Computed values

compound  symmetry  case  functional  result
ordered Cs0.5K0.5BeBr3  Cm, no. 8  +0.75% biaxial strain in the (100) plane  r²SCAN  energy difference ΔE with respect to the unstrained lattice 0.411 meV per atom; avg. in-plane stress (+ = tension) 0.263 GPa
LaAuSe2  C2/m, no. 12  -3% biaxial strain in the (001) plane  SevenNet-0 (machine-learned potential)  energy difference ΔE with respect to the unstrained lattice 6.961 meV per atom; avg. in-plane stress (+ = tension) -1.240 GPa
K2TeBr4I2  I4/m, no. 87  -1.5% biaxial strain in the (001) plane  PET-MAD-S 1.6 (machine-learned potential)  energy difference ΔE with respect to the unstrained lattice 0.869 meV per atom; avg. in-plane stress (+ = tension) -0.262 GPa
GaBP2  R3m, no. 160  +3% uniaxial strain along [1-100], other dimensions held  rev-vdW-DF2  energy difference ΔE with respect to the unstrained lattice 8.560 meV per atom; uniaxial tensile stress (negative in compression) 5.543 GPa
AlN  -  -2% uniaxial strain along [0001]  MEAM (force field)  energy difference ΔE with respect to the unstrained lattice 3.003 meV per atom; uniaxial tensile stress (negative in compression) -4.362 GPa
ordered Ga0.25Al0.75N  P-4m2, no. 115  -1.2% biaxial strain in the (001) plane  PBEsol  energy difference ΔE with respect to the unstrained lattice 2.691 meV per atom; avg. in-plane stress (+ = tension) -3.347 GPa
BaSiF6  R-3m, no. 166  +2% uniaxial strain along [0001]  PBEsol  energy difference ΔE with respect to the unstrained lattice 1.706 meV per atom; uniaxial tensile stress (negative in compression) 2.018 GPa
InS  Pnnm, no. 58  +0.5% biaxial strain in the (100) plane  PET-OMat-S (machine-learned potential)  energy difference ΔE with respect to the unstrained lattice 0.226 meV per atom; avg. in-plane stress (+ = tension) 0.222 GPa